Calculations on the band of the rock of CH3 bonded to C (mixed with the rock of CH2 bonded to C and O; the highest in wavenumber of 3 such; one mode per cell) at the reacting site after the step O-H* + SiMe3(OEt) → O-SiMe2(OEt)* + CH4 on OH-terminated α-cristobalite SiO2(101) with 4.9 single Si-OH groups per nm² (A_cell = 1.6 nm²) with r2SCAN+rVV10 (remark: such values missed their lab check in r2SCAN+rVV10; the product may have lower forms) yield a harmonic wavenumber of 1173 cm-1.